DFT results

Within r2SCAN, Cl-decorated O vacancy near the interface of amorphous SiO2 on amorphous InGaZnO4 (interface model 2) (6.6 Å into the amorphous InGaZnO4 from interface 1) (remark: one site in one model; shallow levels aren't counted) is found to have a thermodynamically stable charge state for all Fermi levels in the gap of amorphous InGaZnO4 of 1 e.